Calculated properties

B₂BaH₁₁N in Pnma, no. 62
functional: HSE
theoretical smallest direct gap: 7.32 eV
theoretical band gap with SOC: 7.27 eV

AlNi₁₂Zr₃ in P4/mmm, no. 123
functional: r²SCAN
average Zr Bader charge: 1.57 e
average Ni Bader charge: -0.56 e
average Al Bader charge: 1.95 e

Al₁₃Ru₄ in C2/m, no. 12
functional: r²SCAN
Ru 4d electron count per atom (filled states): 7.7
Ru 4d-band center vs. E_F (occupied states): -2.91 eV
Al 3p electron count per atom (filled states): 2.0
Al 3p-band center vs. E_F (occupied states): -4.15 eV

SrZnIn4 in Cmcm
functional: r²SCAN
shear modulus of elasticity: 14.7 GPa
tensile modulus: 39.7 GPa
Poisson's ratio: 0.35
volumetric mass density: 6.59 g/cm3
hydrostatic bulk modulus: 43.6 GPa
universal anisotropy factor A_U: 1.6